Formula & Space group & Case & Functional & Result \\
\hline
PdCoO2 delafossite(11-20) & - & 8.4 Å thick film & PET-OMat-S (machine-learned potential) & surface energy per unit area 1.24 J m-2 \\
Y2GeCl2 & #164 & nanosheet, 1-layer & mBEEF & conduction band minimum below the vacuum level 4.16 eV \\
Mo6GaSi & #200 & Nb_Mo defect, 1/24 substitution & r²SCAN+SOC & substitution energy E_sub -0.33 eV \\
CaMgTi2O6 & R3 & neutral Ca vacancy, 40-atom cell, from the pure elements & HSE06 & energy of formation 10.22 eV \\
PdBiAs(001) & #198 & 9.5 Å thick film & PBEsol & mean density of states in a window of roughly ±0.2 eV centred on EF 0.453 states/eV per atom \\
ZrTiGe & I4/mmm & - & r²SCAN-L & mean density of states in a window of roughly ±0.4 eV centred on EF 0.992 states/eV per atom \\
RbCaCl3 & I4/mcm & (100) surface, 3.7 Å film & r2SCAN & ionization potential (IP) 6.98 eV \\
AuAsO4 & #82 & - & r²SCAN+D3(BJ) & calculated minimum direct band gap 2.629 eV \\
wolframite-type MgWO4 & P2/c & Co substituting for Mg, 1 in 8 & r2SCAN & total spin magnetic moment of the cell 3 μB; highest spin magnetic moment among all atomic sites 2.623 μB \\
Cu2HgSnS2Te2 & #5 & Mg_Cu defect, 1/8 substitution & PBEsol & mean density of states in a window of roughly ±0.4 eV centred on EF 0.220 states/eV per atom \\
bcc V(111) & - & 7.7 Å thick film & HSE12 & mean density of states in a window of roughly ±0.2 eV centred on EF 0.530 states/eV per atom \\
UB2O6 & #5 & nanosheet, 1-layer & r²SCAN+D3(BJ) & average distance from each atom to its closest neighbor 1.479 Å; thickness d from the bottommost to the topmost atom 3.514 Å; a 4.213 Å; unit-cell parameter b 12.64 Å \\